When a (10$\bar{1}$1)-oriented hexagonal InGaO$_{3}$ surface in P6$_{3}$/mmc (top layer half a plane of In, then 2 O) is calculated with DFT-r2SCAN, the filled surface states above valence top is 0.29 eV, the empty surface states below conduction bottom is 0.23 eV and the tensile surface stress averaged over directions is 0.9 N/m.